Simulation summary

formula, symmetry, system, theory, remark, result
CH₃CH(CH₃)NCHCH* on Si-terminated NiSi₂(111), -, -, rev-vdW-DF2, -, "shortest interfacial C–Si bond, adsorbate C to surface Si 1.85 Å; shortest interfacial N–Si bond, adsorbate N to surface Si 1.78 Å; r_max(C–C), adsorbate-internal bonds 1.53 Å; d_max(C-N) within the adsorbate 1.49 Å"
α-aluminum oxide, No. 167, "P(Al), charge +2, C3 symmetry, atom: the defect's P, with 6 O as neighbours", HSE06 at r2SCAN's lattice, -, largest wavenumber from the one-atom partial Hessian (rest of the lattice frozen) 580 cm-1
"Gd,Ta-codoped polar orthorhombic ZrO₂ (Pca2₁) with 12.5% Gd and 12.5% Ta on the cation sites", -, "unstressed, one Zr₂₄Gd₄Ta₄O₆₄ SQS, uniform polarization inversion, SA-type oxygen displacement across the cation planes, Pbcm structure on the path", LDA, the same calculation in r2SCAN+rVV10 missed its lab check; real films switch at far lower fields, "intrinsic coercive field from max. dE/dP along the path, forward switching 14.7 MV/cm; intrinsic coercive field for backward switching, from the steepest slope of the energy path 15.7 MV/cm"
reaction Si2* → 2 Si* on Si-terminated PtSi(011) (axes b < a < c), -, -, rev-vdW-DF2, -, silicon–silicon distance in the transition structure (bond being broken) 3.33 Å; modulus of the imaginary harmonic frequency of the transition structure on a rigid slab 53 cm-1; net atomic Bader charges summed over the adsorbate in the transition state 0.82 e; ZPE(TS) − ZPE(reactant state) -0.02 eV
carbon–nickel neutral-atom pair in isolation, -, "lowest-energy state found, zero impact parameter, as a function of c.m. collision energy", scalar-relativistic r2SCAN, not checked against measurements, minimum approach distance at an energy of 1 eV 1.210 Å; minimum approach distance at an energy of 3 eV 1.160 Å; minimum approach distance at an energy of 10 eV 1.045 Å; minimum approach distance at an energy of 30 eV 0.885 Å; minimum approach distance at an energy of 100 eV 0.690 Å; minimum approach distance at an energy of 300 eV 0.524 Å
Zn in place of one Al atom in the top plane of the Al-terminated Al3Ta(110) surface, -, -, RPBE on rescaled rev-vdW-DF2 geometries, the same calculation in rev-vdW-DF2 missed its lab check on pure metals, substitution energy of Zn for Al relative to bulk Zn and bulk Al 0.12 eV; segregation energy ΔE_seg referenced to a like site 5.3 Å beneath the surface (negative values favour this site) -0.31 eV
CHCOH/Ru(101̄1) adsorption system, -, -, optB88-vdW//rev-vdW-DF2, the same calculation in rev-vdW-DF2 missed its lab check, "adsorbate binding energy (negative = attractive) -3.86 eV; formation energy referenced to gas-phase CH₄, H₂O and H₂ 1.57 eV"
single Na atom on freestanding monolayer 1H-MoSe₂ with one Mo and three adjacent Se atoms removed from the upper face, -, landing site for approach from below, r2SCAN+rVV10, -, Bader partial charge of sodium 0.88 e; Hirshfeld magnetic moment of Na 0.01 Bohr magnetons; net spin moment 1 Bohr magnetons; shortest Na-Se distance 3.00 Å; shortest Na-Mo distance 3.29 Å
Ta3N5, Cmcm, "Cr on Ta's site, on the 8f site with 6 N neighbours at a mean 2.09 Å", DD-RSH-CAM, -, "minimum Cr–N interatomic distance in charge state -2 2.03 Å; Cr off-site displacement, q = -2 0.08 Å"
the gas-phase ion-pair formation e⁻ + GaCl(NMe2)2 → Ga(NMe2)2⁺ + Cl⁻ + e⁻, -, -, B2GP-PLYP-D3(BJ)//ωB97X-D3(BJ), not checked against measurements, thermochemical reaction threshold ΔE(0 K) 7.17 eV
"calcium-doped HfO₂, monoclinic P21/c polymorph, 6.25% cation-site substitution, 3.12% of O sites vacant as compensation", -, "0 GPa, Hf₃₀Ca₂O₆₂ quasirandom supercell, single configuration", r2SCAN+rVV10, -, effective coordination number of Ca 5.8; mean bond length around Ca 2.261 Å; effective coordination number of Hf 6.6; mean bond length around Hf 2.121 Å; effective coordination number of O 3.4; mean bond length around O 2.127 Å
"Lu-doped layered hexagonal Al₀.₇₅Sc₀.₂₅N (2.08% of cation sites, layers held flat)", -, "0 GPa, Al₃₅Sc₁₂LuN₄₈ quasirandom supercell, single configuration", LDA, the same calculation in HSE06 missed its lab check, computed E_gap (counting any defect levels) 1.70 eV
gas-phase dissociative ionization e⁻ + AlMe(NEt2) → Al(NEt2) + CH3⁺ + 2 e⁻, -, -, r2SCAN-D4//ωB97X-D3(BJ), not checked against measurements, thermochemical reaction threshold ΔE(0 K) 11.91 eV
gas-phase electron-impact dissociative ionization GaHFCl + e⁻ → F⁺ + GaHCl + 2e⁻, -, -, CCSD(T)//ωB97X-D3(BJ), not checked against measurements, thermochemical reaction threshold ΔE(0 K) 22.85 eV
three-Ga-backed N dangling-bond trap near Si₃N₄ on polar-face GaN, -, "0.8 Å into the GaN from interface 2, the N face, (000-1), of GaN against Si3N4, total charge 0, reaction: N-H + H′2 → N-H′ + HH′", HSE06, "one path at one site in one model; more than one step, with one saddle converged; not checked against measurements", TS energy vs. isolated neutral passivated site + H₂(g) 2.12 eV
five-coordinate site of α-AlF₃(011̄2), -, "reaction Al(acac)* + 2 F* → Al vacancy + AlF2(acac)(g) at a top Al atom (originally bonded to 5 F), 1.92 nm² surface cell", HSE06-D3(BJ)//r2SCAN+rVV10, not checked against measurements, etch product desorption energy 5.24 eV
beta-ZrF₄ (100), -, "reaction Zr* + 4 F* + 4 NH3(g) → Zr vacancy + Zr(NH2)4(g) + 4 HF(g) at a top Zr atom (originally bonded to 6 F), 1.54 nm² surface cell", ωB97M-V//r2SCAN+rVV10, r2SCAN+rVV10 missed its lab check on which materials etch, ΔE_rxn per atom removed (overall reaction) 8.60 eV
hydroxylated m-HfO₂(1̄11) slab with 2.3 singly coordinated and 2.3 bridge-bonded OH groups per nm² of surface, -, "surface O atom (bonded to Hf, and to Hf of the adsorbate; level with the adsorbate-free surface's top heavy atom) beside the adsorbed product of the step O-H* + O-Hf(OMe)3* → (O)2Hf(OMe)2* + MeOH (earlier: Hf(OMe)4 monomer binds at O-H and loses OMe as MeOH), adsorbed at a surface density of 0.76 × 10¹⁴ per cm²", r2SCAN+rVV10, the product may have lower forms, O-Hf bond distance 2.01 Å; O–Hf bond length to the adsorbate 1.92 Å
amorphous indium gallium oxide with an atomic In:Ga ratio of 2:1, -, "O atom (neighbours Ga at 2.01 Å (which has 4 O), In at 2.08 Å (5 O), In at 2.22 Å (6 O), In at 2.31 Å (6 O); 3.12 Å from the defect) at an O vacancy (charge +1; the missing O was bonded to 2 In and 1 Ga; nearest metals Ga at 1.9 Å, In at 2.0 Å, In at 2.7 Å, In at 3.3 Å and In at 3.5 Å)", LAK on r2SCAN geometries, a learned potential made the glass; it may ionize in a larger cell; this form is never the stable one in HSE06, s contribution to the local spin moment in the PAW sphere 0.005 electrons; p contribution to the atom's net spin in its projector augmented-wave (PAW) sphere 0.050 electrons
amorphous indium zinc oxide with an atomic In:Zn ratio of 1:1, -, "In atom (bonded to 6 O; 3.81 Å from the defect) at interstitial H (charge -1; as a hydroxyl; nearest metals In at 2.6 Å, In at 2.6 Å, Zn at 2.7 Å, In at 2.7 Å and In at 2.9 Å)", LAK on r2SCAN geometries, "such values missed their lab check, which had only other elements; a learned potential made the glass; it may ionize in a larger cell; metals trap two of the electrons, and in HSE06 such forms are almost never as stable as charge +1", quadrupole coupling constant C_Q of ¹¹⁵In 127 MHz
gas-phase ion-pair formation e⁻ + Nb(NtBu)(OH)3 → Nb(OH)3⁻ + NtBu⁺ (rearranged) + e⁻, -, -, PBE0-D3(BJ)//ωB97X-D3(BJ), not checked against measurements, thermochemical reaction threshold ΔE(0 K) 11.16 eV
"amorphous mixed oxide of indium, gallium and zinc in the atomic proportions 5:1:6", -, "In atom (bonded to 5 O and 1 H; to 5 O without the defect; 2.04 Å from the defect) at interstitial H (charge -1; as H on metal; nearest metals Zn at 1.6 Å, In at 2.0 Å, Zn at 3.0 Å, Ga at 3.1 Å and Zn at 3.2 Å)", r2SCAN, "not checked against measurements; a learned potential made the glass; usually not the lowest form at this charge; without the cell's charged background, about 0.2 eV higher per unit of positive charge; with the core hole its sign may differ", In 1s BE shift (initial state only) vs. mean In BE of the defect-free film -0.01 eV; change in the atom's initial-state In 1s binding energy on introducing the defect 0.01 eV
amorphous In-Ga-Zn oxide (In:Ga:Zn = 2:2:1), -, "O atom (bonded to 2 In and 2 Ga at 1.83 to 2.64 Å), defect-free, quenched sample 6", r2SCAN with semicore states, "such values missed their lab check; a learned potential made the glass; the sign means little, as η is near 1", C_Q(¹⁷O) -3.10 MHz
"atomic H adsorbed on W(110), with half a layer of O in threefold hollows (2×1)", -, adsorbate surface density 0.88 × 10¹⁸ m⁻², vdW-DF2, not checked against measurements, "electronic adsorption energy ΔE_ads, exothermic negative -2.64 eV; ΔE_ads relative to ½ H₂(g) -0.19 eV"